Calculated properties

Compound & Space group & Method & Near-Fermi-level density of states (DOS, window half-width ≈ 0.2 eV) [states/eV per atom] \\
\hline
Ta2Si & I4/mcm & DFT (PBE) & 0.555 \\